Calculated properties

Q: What does BLYP give for CuTi4C2Sb (space group P-6m2) (remark: doubtful: it includes the strain energy of another functional's geometry)?
A: The ΔEf is -0.55 eV/atom.

Task: estimate the HSE06 result for Ga2Mg2Ca (space group I4/mmm).
Answer: ΔEf -0.32 eV/atom

Q: What does HSE06 give for HfZrGe2Sb2 (space group Imma)?
A: The ΔEf is -0.63 eV/atom.

Q: What does PET-OMAD-S (machine-learned potential) give for AlZnY2 (space group Fm-3m)?
A: The ΔEf is -0.40 eV/atom.